First-principles data

compound & case & method & remark & result \\
\hline
freestanding (10$\bar{1}$0)-oriented film of wurtzite ZnO (P63mc, 6 cation layers thick) & 2 adsorbed NH$_{3}$ per face in a 2×1 cell (34 Å²) & r2SCAN+rVV10 & not checked against measurements & mean surface M–(μ_1-NH$_{2}$) distance 1.94 Å; average net charge from Bader analysis of surface NH$_{2}$ coordinated to 1 metal center -0.61 e; mean surface M–(μ_1-NH$_{3}$) distance 2.04 Å; average net charge from Bader analysis of surface NH$_{3}$ coordinated to 1 metal center 0.08 e; mean surface M–(μ_3-O) bond distance 1.92 Å; average net atomic charge (Bader) of surface oxygen with 3 cation neighbors -1.26 e \\
vacuum-separated HfO$_{2}$ ($\bar{1}$01) slab containing 8 cation layers and constructed from the monoclinic structure (space group P21/c) & adsorbate density 1 NH$_{3}$/35 Å² on each face & r2SCAN+rVV10 & not checked against measurements; sensitive to the arrangement of H & avg. bond length of NH$_{2}$ bound to 1 cation (higher-E$_{vac}$ face) 2.05 Å; average Bader charge q(NH$_{2}$) at sites with 1 nearest-neighbour cation on the face of higher vacuum level -0.60 e; average bond length d$_{avg}$ of O coordinated to 3 metal atoms at the surface with higher E$_{vac}$ 2.09 Å; average Bader charge of 3-fold cation-coordinated oxygen at the higher-vacuum-level surface -1.31 e; mean d(cation–OH) for OH bonded to 2 cations on the face with higher E$_{vac}$ 2.19 Å; average partial charge (Bader) on OH attached to 2 cations on the face where the vacuum level is higher -0.68 e \\